the reaction Mo(CH2CHCH2)Cp(CO)2* + O* → Mo(CH2CHCH)Cp(CO)2* + OH* on Mo(110) precovered with 9.1 O per nm², 1.75 nm² cell / r2SCAN+rVV10//rev-vdW-DF2 (remark: the same calculation in rev-vdW-DF2 missed its lab check on clean surfaces' barriers; the layer rearranges into a higher form than its reference, and a lower one may exist; the clean surface's cell may differ in width; it binds differently on the clean surface) / TS energy shift, covered minus clean surface, gas-referenced 2.14 eV
the reaction N2H4* → 2 NH2* on Ru(10-15) precovered with 1.2 dmpd per nm², 1.69 nm² cell, dmpd: 2,4-dimethylpentadienyl / rev-vdW-DF2 (remark: this method missed its lab check on clean surfaces' barriers; the clean surface's cell may differ in width) / TS energy shift, covered minus clean surface, gas-referenced 0.49 eV
reaction Ir(CH2CHCHCH2)(Cp)* → Ir(CH2CHCCH2)(Cp)* + H* on Ir(111) precovered with 1.9 (Cp) per nm², 1.61 nm² cell / RPBE//rev-vdW-DF2 (remark: the layer has a lower arrangement that the search missed; it binds differently on the clean surface) / TS energy shift, covered minus clean surface, gas-referenced 0.45 eV